Computed values

PBEsol ΔSCF on r2SCAN+rVV10 geometries predicts that a surface Y atom (bonded to 5 O, and to 2 O of the adsorbate; 1.1 Å below the adsorbate-free surface's top heavy atom) beside reacted hexafluoroacetylacetone (enol) (split into C5HF6O2 (on Y) and H (on O)) on bare (111) surface of cubic bixbyite Y₂O₃ (coverage = 0.52/nm2) (remark: its lab check passed, but had no case like this; other products may be lower; less sure for a transition metal in a compound) has a core-level Y 3d5/2 binding-energy shift (relative to the substrate's own line) of 0.29 eV.